Calculated properties

1. reaction CCCC* → 2 C2* on Si-terminated C54-TiSi2(111): rev-vdW-DF2 (remark: the surface itself rearranges) C–C distance at the transition state (breaking bond) 2.18 Å, magnitude of the imaginary vibrational wavenumber at the saddle point, slab kept rigid 262 cm-1, net charge on the adsorbate at the saddle point (Bader partitioning) -4.50 e, zero-point energy correction to the forward activation energy -0.07 eV
2. the reaction CCCC* → CCC* + C* on Rh(211): rev-vdW-DF2 C–C distance at the transition state (breaking bond) 2.10 Å, magnitude of the imaginary vibrational wavenumber at the saddle point, slab kept rigid 493 cm-1, net charge on the adsorbate at the saddle point (Bader partitioning) -1.16 e, zero-point energy correction to the forward activation energy -0.06 eV
3. scission of surface-bound CH2C(CH2)N into surface-bound CH2CN and CH2 on Cu(111): rev-vdW-DF2 C–C distance at the transition state (breaking bond) 2.39 Å, magnitude of the imaginary vibrational wavenumber at the saddle point, slab kept rigid 214 cm-1, net charge on the adsorbate at the saddle point (Bader partitioning) -1.06 e, zero-point energy correction to the forward activation energy -0.15 eV
4. breakdown of CCCCC already adsorbed on Co/Si-terminated CoSi(100) into CCC* and C2*: rev-vdW-DF2 C–C distance at the transition state (breaking bond) 2.13 Å, magnitude of the imaginary vibrational wavenumber at the saddle point, slab kept rigid 361 cm-1, net charge on the adsorbate at the saddle point (Bader partitioning) -3.82 e, zero-point energy correction to the forward activation energy -0.07 eV
5. scission of surface-bound C2H5 into surface-bound CH3 and CH2 on Ru(10-15): rev-vdW-DF2 C–C distance at the transition state (breaking bond) 2.04 Å, magnitude of the imaginary vibrational wavenumber at the saddle point, slab kept rigid 530 cm-1, net charge on the adsorbate at the saddle point (Bader partitioning) -0.35 e, zero-point energy correction to the forward activation energy -0.09 eV
6. CH3C(CH2)(CH3)N* dissociation to CH3C(CH3)N* + CH2* on Al3Ta(110)-Al: rev-vdW-DF2 C–C distance at the transition state (breaking bond) 2.29 Å, magnitude of the imaginary vibrational wavenumber at the saddle point, slab kept rigid 193 cm-1, net charge on the adsorbate at the saddle point (Bader partitioning) -2.49 e, zero-point energy correction to the forward activation energy -0.07 eV
7. the reaction CH3C* → CH3* + C* on Hf/N-terminated HfN(100): rev-vdW-DF2 (remark: the program warned about an electronic state) C–C distance at the transition state (breaking bond) 2.21 Å, magnitude of the imaginary vibrational wavenumber at the saddle point, slab kept rigid 385 cm-1, net charge on the adsorbate at the saddle point (Bader partitioning) -0.70 e, zero-point energy correction to the forward activation energy -0.10 eV
8. decomposition of an adsorbed C6 chain to adsorbed CCCC and adsorbed C2 on aluminum-terminated RuAl(100), chain-C6: a chain of bare carbon atoms: rev-vdW-DF2 C–C distance at the transition state (breaking bond) 1.93 Å, magnitude of the imaginary vibrational wavenumber at the saddle point, slab kept rigid 362 cm-1, net charge on the adsorbate at the saddle point (Bader partitioning) -4.89 e, zero-point energy correction to the forward activation energy -0.11 eV